First-principles data

When the O atom (of those within 4 Å) whose 1s level changes most at an O vacancy (charge 0) in amorphous In-Ga-Zn-O (In:Ga:Zn = 5:1:3) is calculated with LAK with a full core hole on r²SCAN geometries (remark: such values missed their lab check; a learned potential made the glass; some sites may ionize in a larger cell; some sites aren't minima in HSE06), the centroid of the O K-edge absorption (over 528 to 548 eV, with 1 eV broadening, calibrated to ZnO's measured peak, mean over 21 sites) is 538.35 eV, the centroid of the O K-edge absorption (over 528 to 548 eV, with 1 eV broadening, calibrated to ZnO's measured peak, lowest of 21 sites) is 537.96 eV, the centroid of the O K-edge absorption (over 528 to 548 eV, with 1 eV broadening, calibrated to ZnO's measured peak, highest of 21 sites) is 538.82 eV, the scatter (1σ) of the centroid of the O K-edge absorption (over 21 sites) is 0.25 eV, the centroid of the O K-edge absorption (over 528 to 548 eV, with 1 eV broadening, calibrated to ZnO's measured peak, mean over the 6 sites where it's bonded to 2 In and 1 Ga) is 538.33 eV and the centroid of the O K-edge absorption (over 528 to 548 eV, with 1 eV broadening, calibrated to ZnO's measured peak, mean over the 5 sites where it's bonded to 3 In and 1 Zn) is 538.15 eV.
When the O atom (of those within 4 Å) whose 1s level changes most at an O vacancy (charge +2) in amorphous InGaZnO4 is calculated with LAK with a full core hole on r²SCAN geometries (remark: such values missed their lab check; a learned potential made the glass; some sites include a lasting rearrangement of the glass), the centroid of the O K-edge absorption (over 528 to 548 eV, with 1 eV broadening, calibrated to ZnO's measured peak, mean over the 7 sites where it's bonded to 1 In and 2 Ga) is 538.55 eV, the centroid of the O K-edge absorption (over 528 to 548 eV, with 1 eV broadening, calibrated to ZnO's measured peak, mean over the 8 sites where it's bonded to 1 In, 1 Ga and 1 Zn) is 538.51 eV, the centroid of the O K-edge absorption (over 528 to 548 eV, with 1 eV broadening, calibrated to ZnO's measured peak, mean over the 11 sites where it's bonded to 1 In, 1 Ga and 2 Zn) is 538.33 eV, the shift of the onset of the O K-edge absorption (relative to the same atom without the defect, mean over 71 sites) is -0.09 eV and the shift of the onset of the O K-edge absorption (relative to the same atom without the defect, lowest of 71 sites) is -0.96 eV.
We ran r²SCAN with half a core hole on the O atom (of those within 4 Å) whose 1s level changes most at an O vacancy (charge +2) in amorphous In-Ga-Zn-O (In:Ga:Zn = 1:2:1) (remark: such values missed their lab check; a learned potential made the glass; some sites aren't minima in HSE06; some sites include a lasting rearrangement of the glass) and found that its centroid of the O K-edge absorption (over 528 to 548 eV, with 1 eV broadening, calibrated to ZnO's measured peak, highest of 34 sites) is 539.34 eV, its scatter (1σ) of the centroid of the O K-edge absorption (over 34 sites) is 0.31 eV, its centroid of the O K-edge absorption (over 528 to 548 eV, with 1 eV broadening, calibrated to ZnO's measured peak, mean over the 6 sites where it's bonded to 2 Ga and 1 Zn) is 539.12 eV, its centroid of the O K-edge absorption (over 528 to 548 eV, with 1 eV broadening, calibrated to ZnO's measured peak, mean over the 3 sites where it's bonded to 2 Ga and 2 Zn) is 538.81 eV, its centroid of the O K-edge absorption (over 528 to 548 eV, with 1 eV broadening, calibrated to ZnO's measured peak, mean over the 3 sites where it's bonded to 3 Ga) is 539.11 eV and its centroid of the O K-edge absorption (over 528 to 548 eV, with 1 eV broadening, calibrated to ZnO's measured peak, mean over the 3 sites where it's bonded to 2 In and 1 Ga) is 538.63 eV.
We ran r²SCAN with half a core hole on the O atom (of those within 4 Å) whose 1s level changes most at an O vacancy (charge +2) in amorphous In-Ga-Zn-O (In:Ga:Zn = 1:4:1) (remark: such values missed their lab check; a learned potential made the glass; most sites include a lasting rearrangement of the glass) and found that its centroid of the O K-edge absorption (over 528 to 548 eV, with 1 eV broadening, calibrated to ZnO's measured peak, highest of 34 sites) is 539.62 eV, its scatter (1σ) of the centroid of the O K-edge absorption (over 34 sites) is 0.35 eV, its centroid of the O K-edge absorption (over 528 to 548 eV, with 1 eV broadening, calibrated to ZnO's measured peak, mean over the 4 sites where it's bonded to 2 Ga and 1 Zn) is 539.10 eV, its centroid of the O K-edge absorption (over 528 to 548 eV, with 1 eV broadening, calibrated to ZnO's measured peak, mean over the 11 sites where it's bonded to 3 Ga) is 539.20 eV, its centroid of the O K-edge absorption (over 528 to 548 eV, with 1 eV broadening, calibrated to ZnO's measured peak, mean over the 3 sites where it's bonded to 1 Ga and 2 Zn) is 539.01 eV and its centroid of the O K-edge absorption (over 528 to 548 eV, with 1 eV broadening, calibrated to ZnO's measured peak, mean over the 3 sites where it's bonded to 2 In and 2 Ga) is 538.74 eV.